Compound & Symmetry & Functional & Energy above the rivals' mixture by the RPA [meV per atom] \\
\hline
Na$_{7}$BiMg$_{2}$HgTeO$_{12}$ & P2, monoclinic & the RPA on the rivals' mixture (on r²SCAN's orbitals) & 28 \\
α-KrF$_{2}$ & - & the RPA on the rivals' mixture (on r²SCAN's orbitals) & 90 \\
ReOs$_{2}$Al$_{3}$Ge$_{2}$ & P4/mmm, tetragonal & the RPA on the rivals' mixture (on r²SCAN's orbitals) & -2 \\
ZnAlGeN$_{3}$ & C222, orthorhombic & the RPA on the rivals' mixture (on r²SCAN's orbitals) & 42 \\